Computed values

We ran DFT-r2SCAN on Nb₂Pd₄Pt (C2/m) and found that its ρλ figure of merit along the worst transport axis is 20.5 ×10⁻¹⁶ Ω m².
When SrPt2InSi (P4/nmm) is calculated with DFT-r2SCAN, the ρλ figure of merit along the worst transport axis is 17.3 ×10⁻¹⁶ Ω m².
When CaY₅Ru₄ (P4/mmm) is calculated with DFT-r2SCAN, the ρλ figure of merit along the worst transport axis is 17.7 ×10⁻¹⁶ Ω m².
We ran DFT-r2SCAN on Mo₅Mn (Cmmm) and found that its ρλ figure of merit along the worst transport axis is 13.8 ×10⁻¹⁶ Ω m² and its spin polarization of the current is -25 %.
We ran DFT-r2SCAN on Sc₃RhIn₂AlGe₂ (Amm2) and found that its ρλ figure of merit along the worst transport axis is 31.9 ×10⁻¹⁶ Ω m².
When Ag₅Au₆Al (Cmmm) is calculated with DFT-r2SCAN, the ρλ figure of merit along the worst transport axis is 11.3 ×10⁻¹⁶ Ω m².
When VFe₂Co (P4/mmm) is calculated with DFT-r2SCAN, the ρλ figure of merit along the worst transport axis is 8.81 ×10⁻¹⁶ Ω m² and the spin polarization of the current is 12 %.
When Ca₂Rh₃Si (R3̄m) is calculated with DFT-r2SCAN, the ρλ figure of merit along the worst transport axis is 18.4 ×10⁻¹⁶ Ω m².
We ran DFT-r2SCAN on TiV₅Mn₄ (P4/mmm) and found that its ρλ figure of merit along the worst transport axis is 24.6 ×10⁻¹⁶ Ω m² and its spin polarization of the current is -15 %.
We ran DFT-r2SCAN on La₂Ir₃PtGa₄ (P4̄m2) and found that its ρλ figure of merit along the worst transport axis is 26.8 ×10⁻¹⁶ Ω m².
We ran DFT-r2SCAN on YbZnF₄ (P2₁/c) and found that its ρλ figure of merit along the worst transport axis is 661 ×10⁻¹⁶ Ω m².
We ran DFT-r2SCAN on BaCa₂Cu₂Ge₂ (R3̄m) and found that its ρλ figure of merit along the worst transport axis is 87.8 ×10⁻¹⁶ Ω m².
When SrGa4Al3 (P4/mmm) is calculated with DFT-r2SCAN, the ρλ figure of merit along the worst transport axis is 48.8 ×10⁻¹⁶ Ω m².
We ran DFT-r2SCAN on Hf₂VGa₂ (P4/mbm) and found that its ρλ figure of merit along the worst transport axis is 69.5 ×10⁻¹⁶ Ω m².
When SrMgPtGa2 (Imm2) is calculated with DFT-r2SCAN, the ρλ figure of merit along the worst transport axis is 14.5 ×10⁻¹⁶ Ω m².
We ran DFT-r2SCAN on YSc₃Pd₂ (Pmc2₁) and found that its ρλ figure of merit along the worst transport axis is 37.4 ×10⁻¹⁶ Ω m².
When Na3Mn2Cl8 (C2/m) is calculated with r2SCAN+U+rVV10, the ρλ figure of merit along the worst transport axis is 112 ×10⁻¹⁶ Ω m² and the spin polarization of the current is 100 %.
When Au8Al (I4/mmm) is calculated with DFT-r2SCAN, the ρλ figure of merit along the worst transport axis is 11.1 ×10⁻¹⁶ Ω m².
When LaNi₂GaAs (P4/nmm) is calculated with DFT-r2SCAN, the ρλ figure of merit along the worst transport axis is 20.5 ×10⁻¹⁶ Ω m².
When Mg₃NiAl₃Ge₂ (P6̄2m) is calculated with DFT-r2SCAN, the ρλ figure of merit along the worst transport axis is 31.8 ×10⁻¹⁶ Ω m².
We ran DFT-r2SCAN on Mo₂RhB₂ (Immm) and found that its ρλ figure of merit along the worst transport axis is 18.1 ×10⁻¹⁶ Ω m².
When Ag₅ZnGa₄ (C2/m) is calculated with DFT-r2SCAN, the ρλ figure of merit along the worst transport axis is 14.2 ×10⁻¹⁶ Ω m².
We ran DFT-r2SCAN on Au3In2Sn (P21/m) and found that its ρλ figure of merit along the worst transport axis is 14.1 ×10⁻¹⁶ Ω m².
When Mg₂ZnIn (Pmmm) is calculated with DFT-r2SCAN, the ρλ figure of merit along the worst transport axis is 9.08 ×10⁻¹⁶ Ω m².
We ran DFT-r2SCAN on SrAg₆Ge₂ (P4/mmm) and found that its ρλ figure of merit along the worst transport axis is 16.8 ×10⁻¹⁶ Ω m².
We ran DFT-r2SCAN on NiPdPtAu (P4mm) and found that its ρλ figure of merit along the worst transport axis is 12.0 ×10⁻¹⁶ Ω m² and its spin polarization of the current is 41 %.
When Y₃Pd₂Zn (P3̄m1) is calculated with DFT-r2SCAN, the ρλ figure of merit along the worst transport axis is 17.8 ×10⁻¹⁶ Ω m².
We ran DFT-r2SCAN on FeCo₂ (Cmmm) and found that its ρλ figure of merit along the worst transport axis is 9.02 ×10⁻¹⁶ Ω m² and its spin polarization of the current is 60 %.
When RhPd₂Be₃ (P4/mmm) is calculated with DFT-r2SCAN, the ρλ figure of merit along the worst transport axis is 15.8 ×10⁻¹⁶ Ω m².
When La₆Mg₅In (Cmmm) is calculated with DFT-r2SCAN, the ρλ figure of merit along the worst transport axis is 24.5 ×10⁻¹⁶ Ω m².
We ran DFT-r2SCAN on La₆Ag₃Al (P2₁/m) and found that its ρλ figure of merit along the worst transport axis is 47.6 ×10⁻¹⁶ Ω m².
We ran DFT-r2SCAN on YRh2IrGa4 (R-3m) and found that its ρλ figure of merit along the worst transport axis is 50.8 ×10⁻¹⁶ Ω m².